According to optB88-vdW, monoclinic ordered Ga0.5Al0.5P0.75Sb0.25 [No. 5] has a calculated bandgap of 1.2 eV.

At the DFT-LDA level, zinc-blende BeS [F-43m] (+1% biaxial strain in the (111) plane) shows a calculated bandgap of 2.9 eV. In the lab, unstrained BeS (F-43m) shows a band gap of 5.5 eV.

At the HSE06 hybrid DFT level, tetragonal AlCuNiPd [No. 119] shows a calculated bandgap of 0.0 eV.

According to HSE06 hybrid DFT, monoclinic MoO8V2 [No. 8] (remark: doubtful: it relaxed to a cell whose proportions differ from the given one's by over 8%) has a calculated bandgap of 2.5 eV.

According to DD-r2SCANH, trigonal ordered LiSe0.75S0.25 [No. 156] (+1.8% shear strain between [0001] and [11-20]) has a calculated bandgap of 1.7 eV.

At the DFT (PBEsol) level, orthorhombic PbSn2Te3 [No. 71] (remark: doubtful: the gap is so narrow that the bands may be crossed or inverted) shows a calculated bandgap of 0.0 eV.

According to HSE06 hybrid DFT, trigonal As2MgO6 [No. 162] (-2.4% uniaxial strain along [11-20], other dimensions held) has a calculated bandgap of 5.8 eV.

According to HSE06 hybrid DFT, rhombohedral AlN5Sc2Y2 [No. 160] (+1% uniaxial strain along [1-100]) has a calculated bandgap of 1.1 eV.

At the HSE12s level, monoclinic Al4Po2Se3 [No. 12] shows a calculated bandgap of 0.0 eV.

According to OFR2, tetragonal Hf3InZn2 [No. 123] (+0.5% uniaxial strain along [001]) has a calculated bandgap of 0.0 eV.

According to DFT (PBEsol), tetragonal AuNa3 [No. 139] has a calculated bandgap of 0.0 eV.

According to r2SCAN meta-GGA, CuF3 [R-3c] (-2.4% biaxial strain in the (10-10) plane) has a calculated bandgap of 0.0 eV.

At the optB88-vdW level, monoclinic hafnium trisulfide (HfS3) [No. 11] (+3% uniaxial strain along [100]) shows a calculated bandgap of 1.2 eV. In the lab, unstrained HfS3 (ZrSe3 type, P21/m) shows an optical gap of 2.8 eV (optical absorption).

At the DD-RSH-CAM level, antiperovskite HLi3S shows a calculated bandgap of 5.9 eV.

At the GAM level, orthorhombic niobium (Nb) [No. 70] (at 9 GPa) shows a calculated bandgap of 0.0 eV. Experimentally, Nb (phase not stated) at ambient pressure has a band gap of 0 eV (a metal, no gap).

According to HSE06 hybrid DFT, In2Ga3Sb2As3 [Imm2] has a calculated bandgap of 0.3 eV.